Computed values

1. EuIr2Si2 (I4/mmm), (100) face, 8.1 Å thick film: HSE06 density of states within about 0.2 eV of the Fermi energy 0.360 states/eV per atom, spin polarisation of the electronic states near the Fermi level 22.81 %, maximum local spin moment 6.972 μ_B
2. MoCoNi (P3m1), (11-20) face, 3.9 Å thick film: PBEsol density of states within about 0.2 eV of the Fermi energy 1.438 states/eV per atom, spin polarisation of the electronic states near the Fermi level -29.99 %, maximum local spin moment 1.476 μ_B
3. CaMgIn (Pnma), (001) face, 8.7 Å thick film: r2SCAN density of states within about 0.2 eV of the Fermi energy 0.845 states/eV per atom
4. Au3Cu7 (C2/m), (100) surface, 13.3 Å film: HSE06 (remark: doubtful) density of states within about 0.2 eV of the Fermi energy 0.197 states/eV per atom
5. TiTa (Cmmm), (100) face, 9.3 Å thick film: r2SCAN+SOC (remark: doubtful: the cells may differ in a second way, such as a distortion that only some of them made, so their differences needn't come from the stated change) density of states within about 0.2 eV of the Fermi energy 1.528 states/eV per atom
6. La2SnO (P4/nmm), (001) face, 9.2 Å thick film: r2SCAN density of states within about 0.2 eV of the Fermi energy 0.231 states/eV per atom
7. Sc2CoSiGe (C2/m), (010) face, 7.8 Å thick film: r2SCAN density of states within about 0.2 eV of the Fermi energy 0.843 states/eV per atom
8. NbNiB2 (Pnma), (001) face, 8.1 Å thick film: r2SCAN density of states within about 0.2 eV of the Fermi energy 0.574 states/eV per atom
9. VWGeSi3 (Amm2), (010) face, 4.5 Å thick film: r2SCAN (remark: doubtful: the cells may be in different spin or electronic states, so their differences needn't come from the stated change) density of states within about 0.2 eV of the Fermi energy 0.885 states/eV per atom
10. MoRuGe4 (P2_1/m), (010) face, 5.2 Å thick film: BEEF-vdW density of states within about 0.2 eV of the Fermi energy 0.519 states/eV per atom
11. Ba3Au (R-3m): LDA density of states within about 0.2 eV of the Fermi energy 0.994 states/eV per atom, avg. Fermi velocity vF 2.912 10⁵ m/s, C11 23.66 GPa, C12 9.63 GPa, C13 12.40 GPa, C33 33.57 GPa
12. ordered Hf1.5Zr0.5CN (C2/m), (010) face, 6.5 Å thick film: HSE06 density of states within about 0.2 eV of the Fermi energy 0.457 states/eV per atom
13. La4GeSb (P2_1/m), (001) face, 8.6 Å thick film: HSE06 density of states within about 0.2 eV of the Fermi energy 1.026 states/eV per atom
14. YRhGe (Pnma), (110) surface, 9.1 Å film: LDA (remark: doubtful: the cells may differ in a second way, such as a distortion that only some of them made, so their differences needn't come from the stated change) density of states within about 0.2 eV of the Fermi energy 0.753 states/eV per atom
15. ZrGe (Pnma): BEEF-vdW density of states within about 0.2 eV of the Fermi energy 0.252 states/eV per atom
16. LaIrGe2 (Cmcm), (001) surface, 8.7 Å film: PBEsol density of states within about 0.2 eV of the Fermi energy 0.613 states/eV per atom
17. Ta2VC2, film, in (11-20) orientation,, ca. 9 Å thick, in the ordered crystal's own setting, outermost Ta sites occupied by Ti: HSE06 density of states within about 0.2 eV of the Fermi energy 0.258 states/eV per atom
18. La6AlTe2 (P-62m): PBEsol density of states within about 0.2 eV of the Fermi energy 1.241 states/eV per atom, Hill shear modulus 19.27 GPa, VRH-averaged elastic modulus E 51.39 GPa, C11 75.92 GPa, C12 40.88 GPa, C13 40.95 GPa
19. Ta3W (R-3m), (0001) face, 4.7 Å thick film: r2SCAN+SOC density of states within about 0.2 eV of the Fermi energy 1.102 states/eV per atom
20. TaNb2Si2 (P4/mbm): LDA density of states within about 0.2 eV of the Fermi energy 0.622 states/eV per atom
21. Ni3CuAl2 (P4/mmm), (101) face, 8.2 Å thick film: vdW-DF-cx density of states within about 0.2 eV of the Fermi energy 0.564 states/eV per atom
22. NbCo (Pnma), (001) surface, 7.5 Å film: HSE06 density of states within about 0.2 eV of the Fermi energy 0.604 states/eV per atom
23. Mg3Sc4Rh (P4/mmm), (110) face, 4.6 Å thick film: r2SCAN density of states within about 0.2 eV of the Fermi energy 0.904 states/eV per atom, maximum local spin moment 0.033 μ_B
24. Rb2OsF6 (Fm-3m): PBEsol density of states within about 0.2 eV of the Fermi energy 0.891 states/eV per atom, spin polarisation of the electronic states near the Fermi level -100 %, Hill shear modulus 3.46 GPa, VRH-averaged elastic modulus E 9.70 GPa, C11 18.36 GPa, C12 15.40 GPa
25. Pt2Pd2Ni5 (C2/m): LDA density of states within about 0.2 eV of the Fermi energy 1.735 states/eV per atom, spin polarisation of the electronic states near the Fermi level -59.26 %, maximum local spin moment 0.731 μ_B
26. ErCo2Ge2 (I4/mmm): HSE06 density of states within about 0.2 eV of the Fermi energy 0.236 states/eV per atom, spin polarisation of the electronic states near the Fermi level -0.22 %, maximum local spin moment 3.017 μ_B
27. AuCrTe2 (R-3m), (10-10) surface, 10.3 Å film: r2SCAN density of states within about 0.2 eV of the Fermi energy 0.204 states/eV per atom, spin polarisation of the electronic states near the Fermi level 68.32 %, maximum local spin moment 3.884 μ_B
28. NbMo4 (Fmmm), (010) surface, 4.5 Å film: r2SCAN density of states within about 0.2 eV of the Fermi energy 0.859 states/eV per atom
29. Mg2Lu Laves phase, (10-10) face, 10.2 Å thick film: PBEsol density of states within about 0.2 eV of the Fermi energy 0.975 states/eV per atom
30. TaRhP (Pnma), (010) face, 7.5 Å thick film: rev-vdW-DF2 density of states within about 0.2 eV of the Fermi energy 0.700 states/eV per atom
31. Mo2CoNiSi2 (R3m), (11-20) surface, 5.8 Å film: PBEsol density of states within about 0.2 eV of the Fermi energy 0.921 states/eV per atom
32. Pt2Ag (P-3m1): optB86b-vdW density of states within about 0.2 eV of the Fermi energy 1.039 states/eV per atom, avg. Fermi velocity vF 4.415 10⁵ m/s